reactant-side complex (gas-phase oxidative addition, W(CO)₅ + Si₂H₆ → W(SiH₃)₂(CO)₅), singlet by PBE0-D3(BJ)//ωB97X-D3(BJ) (remark: not checked against measurements) => enthalpy at 298 K relative to the separated reactants -101.5 kJ/mol